Computed values

| crystal | symmetry | theory | remark | upper limit of the phonon spectrum [cm-1] |
|---|---|---|---|---|
| Fe₂HfGe | Fm3̄m | r2SCAN | may be too low, without LO-TO splitting | 317 |